Computed values

Within PET-OMAD-S (machine-learned potential), YTlBr4 (Cmmm) (remark: without LO-TO splitting) is found to have a highest zone-center phonon frequency of 196 cm-1.
sodium tetrahydrogallate (P4_2/nmc) was studied in MACE-MPA-0 (machine-learned potential) (remark: without LO-TO splitting), where its highest zone-center phonon frequency equals 1789 cm-1.
Within PET-OMAD-S (machine-learned potential), AlB2P2As (I-4m2) (remark: without LO-TO splitting) is found to have a highest zone-center phonon frequency of 687 cm-1.
AgS (F-43m) was studied in PBE+D3(BJ) (remark: without LO-TO splitting), where its highest zone-center phonon frequency equals 229 cm-1.